{"compound": "Σ75 (7-51)[11-2] symmetric tilt grain boundary in rock-salt ZrN", "method": "RPBE", "remark": "not checked against measurements", "grain boundary energy [J/m²]": 1.905}
{"compound": "hydroxylated α-cristobalite SiO2(101) (single silanols, 4.9 OH/nm²)", "system": "band of the O-H stretch of OH bonded to Hf (the 2nd highest in wavenumber of 3 such; one mode per cell) at the reacting site before the step Hf-O-H* + SiH3(NiPr2) → Hf-O-SiH3* + HNiPr2 (earlier: HfCl4 binds at O-H and loses Cl as HCl, then H2O replaces the grafted group's Cl with OH, releasing HCl (three times)), lateral cell size 1.6 nm²", "method": "r²SCAN+rVV10", "remark": "not checked against measurements", "infrared intensity (per cell, field normal to the surface) [km/mol]": 0.5}
{"compound": "gaseous GeH(OMe)⁻", "system": "doublet, anion of: hydrido(methoxo)germanium", "method": "ωB97X-D3(BJ)", "Hirshfeld charge on the Ge atom [e]": -0.39, "Hirshfeld charge on the lone H on the central Ge [e]": -0.18, "Hirshfeld charge on the methoxo ligand [e]": -0.43, "Hirshfeld spin population on the Ge atom": 0.87, "Hirshfeld spin population on the lone H on the central Ge": 0.04, "Hirshfeld spin population on the methoxo ligand": 0.10}
{"compound": "free pair of neutral selenium and tin atoms", "system": "lowest state found, E_int/Vnn, with Vnn the nuclear repulsion energy", "method": "scalar-relativistic r²SCAN", "remark": "not checked against measurements", "screening function (0.3 Å apart)": 0.125, "screening function (0.35 Å apart)": 0.0985, "screening function (0.4 Å apart)": 0.0797, "screening function (0.45 Å apart)": 0.0631, "screening function (0.5 Å apart)": 0.0504, "screening function (0.6 Å apart)": 0.0340}
{"compound": "perovskite SrTiO3 with 1 La for Sr and 1 Al for Ti in 4 formula units", "system": "lowest arrangement found, (001) film at 0% biaxial strain, space group P1, pseudocubic axes a ≤ b", "method": "DFT (LDA)", "remark": "not checked against measurements; for one orientation of the dopants; the cell is polar, so this may be a frozen ferroelectric's response; omits the quantum motion that keeps real SrTiO3 non-polar; includes local shifts around the defects", "ionic polarization from formal charges [μC/cm²]": 2.4}
{"compound": "H2S adsorbed on bare RuO2(110)", "system": "coverage 0.85 per nm², reacted: split into SH (on Ru) and H (on O), 1 S-H bond opened", "method": "rev-vdW-DF2", "remark": "the same calculation in r2SCAN+rVV10 missed its lab check; other products may be lower", "reactive adsorption energy from the gas (negative if exothermic) [eV]": -1.95}
{"compound": "gaseous GaH(NH3)⁺", "system": "doublet, cation of: amminehydridogallium", "method": "ωB97X-D3(BJ)", "Hirshfeld charge on the Ga atom [e]": 0.62, "Hirshfeld charge on the lone H on the central Ga [e]": -0.04, "Hirshfeld charge on the ammine ligand [e]": 0.42, "Hirshfeld spin population on the Ga atom": 0.74, "Hirshfeld spin population on the lone H on the central Ga": 0.18, "Hirshfeld spin population on the ammine ligand": 0.07}
{"compound": "amorphous InGaZnO_x (In/Ga/Zn molar ratio 5/1/6)", "system": "H atom (neighbours Ga at 1.66 Å (which has 3 O), In at 1.88 Å (4 O); nearest O at 2.72 and 2.79 Å) at an O vacancy holding two H (charge 0; as two H on metals; the missing O was bonded to 2 In and 1 Ga; nearest metals Ga at 1.8 Å, In at 2.1 Å, Zn at 3.0 Å, In at 3.2 Å and Zn at 3.4 Å)", "method": "LAK on r²SCAN geometries", "remark": "such values missed their lab check, which had only other elements; a learned potential made the glass; includes a lasting rearrangement of the glass", "quadrupole coupling C_Q of ²H [MHz]": 0.071, "field-gradient asymmetry η": 0.34}
{"compound": "the gas-phase reaction C6H5NH2 + Si(O)(OSiH3)2 → Si(OH)(OSiH3)2(NHC6H5)", "system": "second reactant: a molecular model of a silanone, which is an Si=O; surface modeled: silica", "method": "ωB97X-D3(BJ)", "activation entropy at 298 K and 1 bar (from separated reactants, singlet path) [J/(mol K)]": -198.2, "zero-point contribution to the activation enthalpy (from separated reactants, singlet path) [kJ/mol]": -1.3}
{"compound": "InGaZnO4", "space_group": "P2/m", "system": "Hf on In's site, Ga and Zn ordered in rows, charge +1, on the In site with 6 O at 2.17 to 2.23 Å, atom: O with 2 Ga at 1.86 to 2.06 Å and 2 Zn at 2.04 Å, 5.0 Å from the defect", "method": "HSE06 ΔSCF on r²SCAN geometries", "remark": "such values missed their lab check", "core-level O 1s binding-energy shift (relative to the same site in the perfect crystal) [eV]": 0.73, "core-level O 1s binding-energy shift (relative to the mean over O's sites in the perfect crystal) [eV]": 0.79}
{"compound": "bare Cu(111)", "system": "reaction [C6H6N]* + RuCp2 → C5H5* + [C6H6N]Ru(C5H5) (RuCp2 = bis(cyclopentadienyl)ruthenium) at a full inhibitor layer of aniline (bound by aniline → C6H6N* + ½ H2; 5.4 per nm²), 1.48 nm² cell", "method": "optB88-vdW//r²SCAN+rVV10", "remark": "not checked against measurements; a surface atom is drawn up, over an unknown barrier", "reaction energy (from the separated reactants to the separated products) [eV]": 3.30}
{"compound": "amorphous In-Ga oxide (In:Ga = 2:1)", "system": "In atom (bonded to 5 O at 2.04 to 2.24 Å), defect-free, quenched sample 1", "method": "HSE06 on r²SCAN geometries", "remark": "such values missed their lab check, which had only other elements; a learned potential made the glass", "quadrupole coupling C_Q of ¹¹⁵In [MHz]": 229}
{"compound": "B-Ta2O5", "space_group": "C2/c", "system": "Cd on Ta's site", "method": "DFT-HSE06", "remark": "the host's gap is unsure", "transition level above valence band (+1/-3) [eV]": 1.59, "transition level below conduction band (+1/-3) [eV]": 3.17}
{"compound": "Ru (0001), bare", "system": "reaction HfCpCl3 → Hf(C5H5)Cl2* + Cl* (HfCpCl3 = trichloro(cyclopentadienyl)hafnium) at a full inhibitor layer of (dimethylamino)trimethylsilane (bound by SiMe3(NMe2) → SiC5H14N* + ½ H2; 1.9 per nm²), surface cell area 1.57 nm², p = 10 Pa", "method": "transition-state theory on optB88-vdW//r²SCAN+rVV10", "remark": "not checked against measurements; from a constrained structure, not a true saddle; the inhibitors move aside, over an unknown barrier; the top may be a constrained point on the way into the layer; with estimated vibrations", "Arrhenius activation energy of the reaction from the adsorbed state (250 °C) [eV]": 0.40, "log10 of the rate constant of the reaction from the adsorbed state in s⁻¹ (250 °C)": 8.2, "log10 of the reverse rate constant in s⁻¹ (250 °C)": 4.1, "log10 of the forward rate per site in s⁻¹, ignoring the reverse reaction (250 °C)": -0.4}
{"compound": "gaseous BiF3⁺", "system": "doublet, cation of: bismuth trifluoride", "method": "ωB97X-D3(BJ)", "harmonic wavenumber (mode 1 of 6 in ascending order) [cm-1]": 126, "harmonic wavenumber (mode 2 of 6 in ascending order) [cm-1]": 130, "harmonic wavenumber (mode 3 of 6 in ascending order) [cm-1]": 139, "harmonic wavenumber (mode 4 of 6 in ascending order) [cm-1]": 587, "harmonic wavenumber (mode 5 of 6 in ascending order) [cm-1]": 588, "harmonic wavenumber (mode 6 of 6 in ascending order) [cm-1]": 603}
{"compound": "an O vacancy near the interface of orthorhombic Hf0.5Zr0.5O2(100) on amorphous SiO2", "system": "4.5 Å into the orthorhombic Hf0.5Zr0.5O2 from interface 1, at a site bonded to 2 Hf + 1 Zr", "method": "DFT-r2SCAN", "remark": "one site in one model; the same calculation in HSE06 missed its lab check", "transition level above valence band of orthorhombic Hf0.5Zr0.5O2 (+2/+1) [eV]": 3.22, "transition level above valence band of orthorhombic Hf0.5Zr0.5O2 (+1/0) [eV]": 3.45}